With r2SCAN+rVV10//rev-vdW-DF2, we obtain for the (1 1 0) face of hafnium silicide HfSi in Pnma, no. 62 (outer planes as cut: Hf/Si/Si/Hf at depths of 0.0/0.4/0.7/1.2 Å, axes: 6.9 × 3.8 × 5.2 Å) (remark: not checked against measurements) an E_surf of 2.1 J/m².
With ωB97M-V without VV10//ωB97X-D3(BJ), we obtain for gaseous BMe2(NH3) (name: amminedimethylboron) (remark: not checked against measurements) an α_iso (static, electronic) of 11.7 Å3.
Calculations on the reaction O-[C4H12NSi]* + Hf(NMe2)4 → O-Hf(NMe2)3* + [C4H12NSi]NMe2* (Hf(NMe2)4 = tetrakis(dimethylamido)hafnium) at a full inhibitor layer of bis(dimethylamino)dimethylsilane (bound by SiMe2(NMe2)2 + H* → SiC4H12N* + C2H7N; 2.3 per nm²), less one molecule per cell, on hydroxylated m-ZrO2(-111) with 4.5 bridging OH/nm² (1.33 nm² periodic slab model) with optB88-vdW//r2SCAN+rVV10 (remark: not checked against measurements) yield an E(adsorbed products) − E(separated reactants) of 0.22 eV.
With ωB97X-D3(BJ), we obtain for the gas-phase abstraction RuOF4 + H → RuOF3 + HF a S(products) − S(reactants) at 298 K and 1 bar of 72.0 J/(mol K) and a ZPE correction to ΔH_rxn of 13.2 kJ mol⁻¹.
With r2SCAN ΔSCF on r2SCAN+rVV10 geometries, we obtain for a Sn atom (in C6H17N3Sn; bonded to 3 N, and to O of the surface) of the adsorbed product of the step O-Sn(NMe2)3* + H → O-Sn(NMe2)2(NMeCH2)* + H2 (earlier: Sn(NMe2)4 binds at O-H and loses NMe2 as HNMe2) on α-cristobalite SiO2(101) with 4.9 single silanols per nm² (coverage 0.61 per nm²) (remark: not checked against measurements; the product may have lower forms) an initial-state part of the Sn 3d5/2 shift (relative to Sn bonded to 4 N in gaseous Sn(NMe2)4) of 1.78 eV.
Calculations on the aqueous cleavage of the Sn-O bond of Sn(CH3)(OH)2-OSn(OH)2CH3 (a cluster model of a tin-oxo resist) by HF2⁻ with NH4⁺ (3 extra explicit H2O, [preassociated etchant] = 1 M, via initial coordination of the entering group to the metal) with LC-ωPBE-D3(BJ)/SMD//B3LYP-D4 (remark: this method missed its lab check; includes the metal's uptake of water; the metal may hold too few waters; forms with a further bridge, which can be much lower, were left out) yield a third-intermediate free energy relative to infinitely separated reactants (non-water ligand added to the metal, bond still intact, T = 25 °C) of -40.3 kJ mol⁻¹, a G_rel of the 4th TS (Sn–O bond-breaking step, 25 °C, separated reactants as reference) of -23.0 kJ mol⁻¹ and a Gibbs free energy of the product complex relative to the separated reactants at 25 °C of -35.5 kJ mol⁻¹.
Calculations on a hydroxyl's O at interstitial H (charge +1) in amorphous 1:1:4 indium-gallium-zinc oxide with LAK with a full core hole on r2SCAN geometries (remark: such values missed their lab check; a learned potential made the glass; some sites include a lasting rearrangement of the glass) yield an O K-edge XAS centroid shift std. dev. (1σ, 15 sites) of 0.26 eV, a change in centroid energy of an atom's O K-edge absorption on introducing the defect, averaged over the 3 sites with a first coordination shell of 1 Ga and 2 Zn of 1.05 eV, a change in centroid energy of an atom's O K-edge absorption on introducing the defect, averaged over the 4 sites with a first coordination shell of 1 In and 2 Zn of 1.14 eV and a shift of the centroid of the O K-edge absorption (relative to the same atom without the defect, mean over the 3 sites where it's bonded to 3 Zn) of 0.81 eV.
Calculations on F on O's site in amorphous InGaZnO4 (at an O site originally bonded to Zn at 1.96 Å, In at 2.03 Å, In at 2.08 Å, Fermi level at the conduction band minimum, against ½F2 and ½O2) with HISS (remark: a learned potential made the glass; not checked against measurements; one site in one model; the ion has left its site, so it's more like an interstitial near a neutral vacancy; includes a lasting rearrangement of the glass) yield a defect formation energy E^f[X^q] for q = -1 of -0.95 eV.
With r2SCAN, we obtain for N on C's site in 4H-SiC in P63mc (4H polytype, hexagonal (h) C site, charge +1) a N off-site displacement Δr of 0.00 angstrom.
With PBEsol, we obtain for ZrO2 in the tetragonal P42/nmc phase with 6.25% yttrium and 6.25% tantalum substitution on the cation sublattice (epitaxially strained to the (001) plane of the polar phase at -2% biaxial strain, in its own lowest-energy orientation, single Zr28Y2Ta2O64 SQS) (remark: not checked against measurements) a shortest axis of the pseudocubic unit cell of 4.957 angstrom, an intermediate pseudocubic lattice parameter of 5.155 angstrom and a longest pseudocubic lattice constant of 5.187 angstrom.
With r2SCAN, we obtain for Cd on Os's site at the I2 stacking fault on (0001) in Os in P63/mmc (remark: not checked against measurements; the reference site may not be converged) an E_seg at the site nearest the fault plane, negative for binding of -0.965 eV.
Calculations on titanium at an interstitial site in Si-I (charge +2, spin 1, about C3v symmetry, nucleus: Ti with 10 Si at 2.48 to 2.81 Å, part of the defect and with the most spin) with HSE06 (remark: not checked against measurements; rough, as it's sensitive to the k-mesh) yield a ⁴⁷Ti quadrupolar coupling constant of 17.2 MHz and a quadrupole asymmetry parameter of 0.00.
With r2SCAN, we obtain for Ta at the coincidence interface of Mo(110) with Ti-terminated TiN(111) (one solute atom per 0.98 nm², matched at 14:13 surface cells, rotated by 0.8°, TiN strained by 0.2% and -2.7%) (remark: this method missed its lab check; an idealized interface, with no sites tried inside the TiN) a Rice-Wang strengthening energy per solute atom (positive = strengthening, negative = embrittling), solute remaining on the TiN surface of 2.50 eV and a shift in the work of separation per unit interface area due to segregation, for cleavage leaving the solute on TiN of 0.41 J/m².
Calculations on the gas-phase reaction Si(NH2)(NMe2)3 → Si(NMe2)3 + NH2 with ωB97M(2)//PBE0-D3(BJ) (remark: not checked against measurements) yield a bond-breaking enthalpy at 298 K of 469.7 kJ mol⁻¹.
Calculations on the aqueous Si(NH2)3-N(CH3)SiH3 + HF + H3O⁺ reaction (Si–N cleavage, SiCN cluster model) (extra explicit H2O: 3, etchant: 1 mol/L, preassociated, mechanism: associative) with r2SCAN-D4/SMD//B3LYP-D4 (remark: this method missed its lab check; probably overstates the barrier, as another protonated group would leave first; a lower path may exist; ωB97M-V's Si-N barriers are far below those from measured etch rates) yield a free energy of activation ΔG_act (25 °C, max. rise from reactants or any prior minimum) of 42.7 kJ mol⁻¹ and a log10 of the pseudo-first-order Eyring rate constant per bond in s⁻¹ at 25 °C and 1 mol/L preassociated etchant of 5.3.
With transition-state theory on r2SCAN+rVV10, we obtain for the reaction [C6H4N3]* + Ru(tmm)(CO)3 → [C6H4N3]Ru(tmm)(CO)2* + CO (Ru(tmm)(CO)3 = tricarbonyl(trimethylenemethane)ruthenium) at a full inhibitor layer of benzotriazole (bound by benzotriazole → C6H4N3* + ½ H2; 5.0 per nm²) on clean TiN (100) facet (lateral cell area 1.78 nm², under 10 Pa of gas) (remark: not checked against measurements; from a constrained structure, not a true saddle; other bonds change too; with estimated vibrations) a log₁₀ of the Arrhenius prefactor for the surface reaction starting from the adsorbed state, in s⁻¹, at 250 °C of 11.3 and a decadic logarithm of the rate coefficient in s⁻¹ for reaction out of the adsorbed state at 250 °C of -46.9.